{"formula": "disordered RuO2 layer on Ru(0001), with 3.8 OH per nm² (a model of ruthenium's native oxide), carrying the product of WF6 → WF5* + F* (with further changes of bonds)", "case": "reaction WF5* + H2 → WHF4* + HF, 1.57 nm² cell, gas at 10 Pa", "xc": "transition-state theory on r²SCAN+rVV10", "remark": "not checked against measurements; one patch of a glass that a learned potential made; the precursor's own reaction is doubtful", "Arrhenius activation energy of the reaction from the adsorbed state (250 °C) [eV]": 1.58, "log10 of the prefactor of the reaction from the adsorbed state in s⁻¹ (250 °C)": 10.8, "log10 of the rate constant of the reaction from the adsorbed state in s⁻¹ (250 °C)": -4.5, "log10 of the reverse rate constant in s⁻¹ (250 °C)": 9.7, "Arrhenius activation energy of desorption of the gaseous product (250 °C) [eV]": 0.36, "log10 of the prefactor of desorption of the gaseous product in s⁻¹ (250 °C)": 15.7}